DFT results

With r2SCAN+rVV10, we obtain for Cs3Zn4Sb5O18 (P-1) a volume of 15.6 Å³ per atom. With r2SCAN+U, we obtain for Mn9K6Te4O24 (P-1) a volume of 14.8 Å³ per atom. With r2SCAN, we obtain for Fe2S3 (Imm2) a volume of 21.3 Å³ per atom. With r2SCAN, we obtain for AlLiSe2 (Pna21) a volume of 23.3 Å³ per atom.